V_O in amorphous In-Ga-Zn-O (In:Ga:Zn = 3:1:2 at. ratio), number of atoms: 168, sample index: 2
functional: r2SCAN + transition-state theory
remark: a learned potential made the glass; not checked against measurements
activation energy E_a for diffusion of the defect with charge +2 between 100 and 400 °C: 1.53 eV
log10 D_0 (cm²/s), q = +2, 100–400 °C: -2.0